Calculated properties

| Compound | Symmetry | Method | Largest spin moment on one atom [μB] |
|---|---|---|---|
| LaBiFe2O6 | #146 | RPBE | 3.732 |